Computed values

According to GGA-PBE, the (10-10) surface of NiFe (R-3m) (4.4 Å film) has a density of states N(E) averaged over approximately EF ± 0.2 eV of 1.184 states/eV per atom, a spin polarization P close to the Fermi level of -71.61 % and a highest spin moment of any atom of 2.895 Bohr magnetons.